- BaGeSi (Pmn21): r2SCAN shear modulus 20 GPa, Young's modulus 50 GPa
- Ca3Mg2Cu2As4 (P-3m1): r2SCAN shear modulus 45 GPa, Young's modulus 109 GPa
- ScSe5 (Cmcm): r²SCAN+rVV10 shear modulus 10 GPa, Young's modulus 26 GPa
- Rb2BrCl5 (Pmn21): r²SCAN+rVV10 shear modulus 6 GPa, Young's modulus 16 GPa
- YGe2 (I41/amd): PBEsol shear modulus 22 GPa, Young's modulus 60 GPa
- SnMo2O6 (P21/c): r²SCAN+U shear modulus 93 GPa, Young's modulus 246 GPa
- NiRh2ZrO6 (R3): r2SCAN shear modulus 72 GPa, Young's modulus 195 GPa
- Ge2As2Se (Cmc21): r²SCAN+rVV10 shear modulus 26 GPa, Young's modulus 64 GPa
- BaPt2B2 (I4/mmm): PBEsol shear modulus 58 GPa, Young's modulus 147 GPa
- MgAlVO4 (Imma): r²SCAN+U shear modulus 84 GPa, Young's modulus 218 GPa
- Al4Si3O12 (Pnma): r2SCAN shear modulus 88 GPa, Young's modulus 203 GPa
- PbBi2Se4 (R-3m), NSP calculation: r²SCAN+rVV10 shear modulus 22.3 GPa, Young's modulus 55.7 GPa
- Ta3Re (P4/mmm): r2SCAN shear modulus 111 GPa, Young's modulus 289 GPa
- In4PH4I5 (P2): r²SCAN+rVV10 shear modulus 4.2 GPa, Young's modulus 11.3 GPa
- Cu2O (Pn-3m): r²SCAN+rVV10 shear modulus 6 GPa, Young's modulus 18 GPa; vs experiment: shear modulus 10.35 GPa (Cu2O type, Hill average from single-crystal elastic constants, ultrasonic pulse), Young's modulus 30.12 GPa (cuprite, 293 K)
- Cu3In (Pm-3m): r²SCAN+rVV10 shear modulus 42 GPa, Young's modulus 114 GPa